Simulation summary

monoclinic HfO2, Cu interstitial defect complexed with a N dopant on an O site, charge +1, spin 1/2, on the O site with 3 Hf at a mean 2.08 Å, about C1 symmetry, nucleus: Hf with 6 O at 2.05 to 2.25 Å, 1 N at 2.10 Å and 1 Cu at 2.52 Å, 2.52 Å from the atom with the most spin | PBEsol on HSE06 geometries | Voronoi atomic spin population ρ 0.004 electrons
amorphous In-Ga-Zn-O (In:Ga:Zn = 1:1:2), O atom (of a hydroxyl; neighbours Zn at 1.99 Å (which has 4 O), In at 2.27 Å (6 O), In at 2.36 Å (6 O); H at 0.967 Å; 0.97 Å from the defect) at interstitial H (charge +1; as a hydroxyl; nearest metals Zn at 2.4 Å, In at 2.6 Å, In at 2.7 Å, Zn at 2.9 Å and Zn at 3.0 Å), convolved with a 1 eV broadening function, energies calibrated on the observed peak of ZnO | LAK with a full core hole on r2SCAN geometries (remark: not checked against measurements; a learned potential made the glass) | O K-edge absorption intensity at the top of peak 1 of 3 (as a cross section) 1.32 Mb | absolute height of the 2nd of 3 peaks in the oxygen K-edge absorption spectrum 0.79 Mb | O K-edge NEXAFS cross section at the 3rd of 3 maxima 0.71 Mb
amorphous SiO2 with an orthorhombic Hf0.5Zr0.5O2(100) overlayer, O atom (bonded to 2 Hf at 2.06 to 2.36 Å and 2 Zr at 2.14 to 2.28 Å; 2.4 Å from the defect's centre; 5.4 Å into the orthorhombic Hf0.5Zr0.5O2 from the interface) at an O vacancy (charge +1; spin moment 1 μB; 4.5 Å into the orthorhombic Hf0.5Zr0.5O2 from the interface) in a stack | PBEsol ΔSCF on HSE06 geometries (remark: atoms' shifts narrowly missed their lab check; one small model of the interface; the alloy is an ordered stand-in; the mean of any spin-split line) | ΔBE (O 1s, same atom, with defect minus without) 0.21 eV
near-interface Hf-O bond (regular, non-defective) in the HfO2/GaN(0001) stack, 1.4 Å into the amorphous HfO2 from interface 1, the Ga face, (0001), of GaN against HfO2, total charge 0, reaction: among the atoms of Hf-O + H2, a step that breaks H-H and forms O-H, Hf-H and Hf-H | HSE (remark: one path at one site in one model; not checked against measurements) | initial-state energy relative to the isolated neutral site and gas-phase H2 1.27 eV | final-state energy relative to the isolated neutral site and gas-phase H2 1.14 eV
ZnInGaO4 [R3m], Mn on Zn's site, ordered model, charge +1, 4 unpaired electrons, no free-carrier scattering, 1e20 defects/cm³ | PBEsol (partly with r2SCAN force constants) + T-matrix and Boltzmann transport (remark: the same calculation in r2SCAN missed its lab check on dopants that give free carriers; the defect's scattering is probably a little low; leaves out scattering by the defect's spin or reorientation; the real, disordered material conducts heat much less well) | in-plane (⊥ c) lattice thermal conductivity at 300 K 22.7 W/(m·K) | c-axis lattice thermal conductivity κL at 300 K 15.8 W/(m·K)
hydroxylated α-Al2O3(0001), with 15.3 bridging OH per nm², band of the O-H stretch of OH bonded to two Al (one mode per cell) at the reacting site after the step O-H* + (O)2HfCl2* → (O)3HfCl* + HCl (earlier: HfCl4 binds at O-H and loses Cl as HCl, then the grafted group loses Cl as HCl to another O-H), 1.4 nm² cell | rev-vdW-DF2 (remark: not checked against measurements; the product may have lower forms) | infrared intensity per cell for polarization perpendicular to the surface 13 km/mol
entrance-channel complex of the gas-phase MoO2(C2H5)Cl + Zn(C2H5)2 → MoO2(C2H5)2 + Zn(C2H5)Cl exchange reaction, singlet state | r2SCAN-D4//ωB97X-D3(BJ) (remark: not checked against measurements) | enthalpy relative to the separated reactants at 298 K -24.2 kJ mol⁻¹
fluorine interstitial (F_i) in a-In-Ga-Zn-O with In:Ga:Zn = 2:3:1, averaged across sites | HSE06 (relaxed in HSE06) (remark: a learned potential made the glass; not checked against measurements; a lower hop is often missed; one hop doesn't show how mobile it is) | lowest single-hop migration barrier of F, charge -1 1.09 eV